First-principles data

r2SCAN+rVV10 predicts that AgSn2Se3S (R-3m, no. 166) has a quadrupole coupling size (S) of 2.12 MHz and a highest NQR line (S) of 1.06 MHz.

r²SCAN predicts that Cu6ZnIn (P-6m2) has a quadrupole coupling size (In) of 21.6 MHz and a highest NQR line (In) of 3.61 MHz.